crystal & space group & system & theory & result \\
\hline
GaAlP2 & Cm & biaxial ε∥ = +0.8%, (001) plane & DFT (PBEsol) & static dielectric constant 11.7 \\
LiCo6P4 & P-6m2 & - & DFT (PBE) & density of states within about 0.4 eV of the Fermi level 0.587 states/eV per atom \\